First-principles data

## HfIr4Al3 [P4/mmm], neutral Ir vacancy, 32-atom cell
MS0 results
electronic density of states near the Fermi level (within about 0.4 eV): 0.294 states/eV per atom

## InGa3Te10 [Cm]
rev-vdW-DF2 results
E_mix (ref. Ga2Te5 and In2Te5, both Cmc21): 4.358 meV per atom

## Sn3Si5C6Ge2 [P1], lead on the silicon site (site 5 of 5), 1 in 10
DFT-LDA results
remark: doubtful: the cells may differ in a second way, such as a distortion that only some of them made, so their differences needn't come from the stated change
electronic density of states near the Fermi level (within about 0.4 eV): 0.114 states/eV per atom

## LaRhPdIn2(100) surface [P4/nmm], 9.1 Å film
DFT (PBEsol) results
electronic density of states near the Fermi level (within about 0.2 eV): 0.592 states/eV per atom